DFT results

We ran r2SCAN with HSE06 band edges on interstitial H in BaSn2O3 in C2/c (in the growth that favours it most) and found that its energy of defect formation with the Fermi level at the gap centre is 1.09 eV.